Calculated properties

rev-vdW-DF2 run on otherwise hydrogen-covered silicon (110) face, band of the Ge-Si stretch of SiH2 bonded to Cl and Ge (one mode per cell) at the reacting site before the step SiH2Cl* → SiH* + HCl(g) (at two bonded surface atoms (Ge-SiH2Cl and Ge-H)), cell area 1.3 nm² (remark: not checked against measurements; less sure, as it couples to atoms that were held) finished: infrared intensity I_⊥ (per cell, field perpendicular to the surface plane) = 0.0 km/mol